When tetragonal Ga3B4P7 (space group I-4m2) (-3% biaxial strain in the (100) plane) is calculated with MACE-MPA-0 (machine-learned potential), the min. optical phonon freq. at Γ (imag. as negative) is 67.63 cm^-1.
When rhombohedral SrGeF6 (space group R-3m) is calculated with RS-DDH, the calculated Eg is 11.26 eV.